Calculated properties

Compound	System	Method	Remark	Result
Si(110) surface with each topmost Si atom bonded to one H atom	etch step (*Si)(*SiH)2Si• + CH2F2(g) → (*Si)(*SiH)2SiF + CH2F(g) (the dangling bond taking F from CH2F2), cell area 1.25 nm²	transition-state theory on HSE06-D3(BJ)//r2SCAN+rVV10	this method missed its lab check on barriers; semilocal DFT tends to lower or remove radicals' barriers	log10 of the rate of crossing the barrier in s⁻¹ (from the gas at 1 Torr, per free site, 25 °C) -14.9; log10 of the rate of crossing the barrier in s⁻¹ (from the gas at 1 Torr, per free site, 250 °C) -7.2; log10 of the rate of crossing the barrier in s⁻¹ (from the gas at 1 Torr, per free site, 600 °C) -2.9; log10 of the rate constant of crossing the barrier in s⁻¹ (from the adsorbed state, 25 °C) -6.6
hydroxylated wurtzite ZnO(0001) with 5.6 bridging OH/nm²	reaction O-H* + InCp → O-In* + CpH (first ligand exchange), 1.08 nm² supercell	transition-state theory on RPBE//r2SCAN+rVV10	r2SCAN+rVV10 missed its lab check on barriers; the polar slab has an unscreened field	log10 of the rate of crossing the barrier in s⁻¹ (from the gas at 1 Torr, per free site, 300 °C) -3.6; log10 of the rate of crossing the barrier in s⁻¹ (from the gas at 1 Torr, per free site, 400 °C) -2.8; log10 of the rate constant of crossing the barrier in s⁻¹ (from the adsorbed state, 100 °C) -1.7; log10 of the rate constant of crossing the barrier in s⁻¹ (from the adsorbed state, 200 °C) 1.3; log10 of the rate constant of crossing the barrier in s⁻¹ (from the adsorbed state, 300 °C) 3.3; log10 of the rate constant of crossing the barrier in s⁻¹ (from the adsorbed state, 400 °C) 4.6
β-Si<sub>3</sub>N<sub>4</sub>(0001) slab with 6.0 NH<sub>2</sub> and 6.0 NH surface sites per nm²	reaction Al-N-H* + Si2Cl6 → Al-N-Si(SiCl3)Cl2* + HCl (next cycle's ligand exchange; following N-H* + AlMe3 → N-AlMe2* + CH4 and then N-AlMe2* + NH3 → N-AlMe(NH2)* + CH4 and then N-AlMe(NH2)* + NH3 → N-Al(NH2)2* + CH4; the grafted Al is bonded to one N and two NH2 of the surface; SiCl3 = trichlorosilyl), cell area 1.50 nm²	transition-state theory on HSE06-D3(BJ)//r2SCAN+rVV10	r2SCAN+rVV10 missed its lab check on barriers; a higher saddle may lie on the way	log10 of the rate of crossing the barrier in s⁻¹ (from the gas at 1 Torr, per free site, 400 °C) 2.2; log10 of the rate constant of crossing the barrier in s⁻¹ (from the adsorbed state, 100 °C) -5.9; log10 of the rate constant of crossing the barrier in s⁻¹ (from the adsorbed state, 200 °C) -1.7; log10 of the rate constant of crossing the barrier in s⁻¹ (from the adsorbed state, 300 °C) 1.0; log10 of the rate constant of crossing the barrier in s⁻¹ (from the adsorbed state, 400 °C) 2.9
α-cristobalite SiO<sub>2</sub>(101) surface with 4.9 single silanol groups/nm²	reaction O-BCl2* + H2 → O-BHCl* + HCl (co-reactant's ligand exchange; following O-H* + BCl3 → O-BCl2* + HCl; the grafted B is bonded to one O of the surface), cell area 1.63 nm²	transition-state theory on rev-vdW-DF2//r2SCAN+rVV10	r2SCAN+rVV10 missed its lab check on barriers	log10 of the rate of crossing the barrier in s⁻¹ (from the gas at 1 Torr, per free site, 100 °C) -17.3; log10 of the rate of crossing the barrier in s⁻¹ (from the gas at 1 Torr, per free site, 200 °C) -12.8; log10 of the rate of crossing the barrier in s⁻¹ (from the gas at 1 Torr, per free site, 300 °C) -9.9; log10 of the rate of crossing the barrier in s⁻¹ (from the gas at 1 Torr, per free site, 400 °C) -7.9
Si<sub>0.5</sub>Ge<sub>0.5</sub>(100)-(2×1) surface, each dimer atom capped by one H	etch step H2O2(g) → H2O (near the surface, with no covalent bond to it) + O (on its neighbour Si and a further Si), with the surface's Si-Si parted (the first reaction of H2O2 near the Ge-Si back bond of (*Si)2(*SiH)GeH), near the site: one Si atom starts bonded to Si at 2.35, Ge at 2.38, Ge at 2.40, Ge at 2.41 Å, 1.22 nm² cell	transition-state theory on RPBE//r2SCAN+rVV10	r2SCAN+rVV10 missed its lab check on barriers; another bond may react more easily; one random arrangement of the alloy	log10 of the rate of crossing the barrier in s⁻¹ (from the gas at 1 Torr, per free site, 25 °C) -12.0; log10 of the rate of crossing the barrier in s⁻¹ (from the gas at 1 Torr, per free site, 250 °C) -5.8; log10 of the rate of crossing the barrier in s⁻¹ (from the gas at 1 Torr, per free site, 600 °C) -2.3
amorphous form of AlOF	ligand transfer F* + SOCl2 → Cl* + SOFCl, which hands Cl to a top Al atom (originally bonded to 4 F and 2 O), 1.39 nm² supercell	transition-state theory on rev-vdW-DF2//r2SCAN+rVV10	r2SCAN+rVV10 missed its lab check on barriers; a higher saddle may lie on the way; a lower path may exist; one site of one small amorphous model; the barrier may be largely the molecule's release from another site; the starting site has a lower form	log10 of the rate of crossing the barrier in s⁻¹ (from the gas at 1 Torr, per free site, 150 °C) -7.2; log10 of the rate of crossing the barrier in s⁻¹ (from the gas at 1 Torr, per free site, 250 °C) -5.8; log10 of the rate of crossing the barrier in s⁻¹ (from the gas at 1 Torr, per free site, 350 °C) -4.9; log10 of the rate constant of crossing the barrier in s⁻¹ (from the adsorbed state, 150 °C) -2.4; log10 of the rate constant of crossing the barrier in s⁻¹ (from the adsorbed state, 250 °C) 0.4; log10 of the rate constant of crossing the barrier in s⁻¹ (from the adsorbed state, 350 °C) 2.4
Ge(111) surface with each topmost Ge atom bonded to one H atom	etch step (*Ge)SiCl3 + H2O(g) → *GeH + SiCl3(OH)(g) (H2O breaking the last Si-Ge back bond), cell area 1.25 nm²	transition-state theory on HSE06-D3(BJ)//r2SCAN+rVV10 with a ωB97M-V cluster correction	r2SCAN+rVV10 missed its lab check on barriers	log10 of the rate of crossing the barrier in s⁻¹ (from the gas at 1 Torr, per free site, 25 °C) -24.5; log10 of the rate of crossing the barrier in s⁻¹ (from the gas at 1 Torr, per free site, 250 °C) -13.1; log10 of the rate of crossing the barrier in s⁻¹ (from the gas at 1 Torr, per free site, 600 °C) -6.9; log10 of the rate constant of crossing the barrier in s⁻¹ (from the adsorbed state, 25 °C) -18.7; log10 of the rate constant of crossing the barrier in s⁻¹ (from the adsorbed state, 250 °C) -6.4
otherwise H-terminated Ge(001)-(2×1)	reaction SiH3Cl(g) → SiH2Cl* + H* (dissociative adsorption; SiH2Cl goes to the Ge atom and H to the Sn atom) at the two atoms of one dimer (bare Ge and bare Sn), 2.56 nm² supercell	transition-state theory on HSE06-D3(BJ)//r2SCAN+rVV10	r2SCAN+rVV10 missed its lab check on barriers	log10 of the rate of crossing the barrier in s⁻¹ (from the gas at 1 Torr, per free site, 300 °C) -1.4; log10 of the rate of crossing the barrier in s⁻¹ (from the gas at 1 Torr, per free site, 400 °C) -0.9; log10 of the rate of crossing the barrier in s⁻¹ (from the gas at 1 Torr, per free site, 500 °C) -0.6; log10 of the rate constant of crossing the barrier in s⁻¹ (from the adsorbed state, 300 °C) 4.1; log10 of the rate constant of crossing the barrier in s⁻¹ (from the adsorbed state, 400 °C) 5.2; log10 of the rate constant of crossing the barrier in s⁻¹ (from the adsorbed state, 500 °C) 6.1